First-principles data

| Compound | Space group | Theory | Density ρ [g/cm3] | ⟨d_NN⟩ [angstrom] | Average distance between Cu and its 12 nearest neighbours [angstrom] |
|---|---|---|---|---|---|
| VCu3 | I4/mmm | r²SCAN | 8.429 | 2.491 | 2.618 |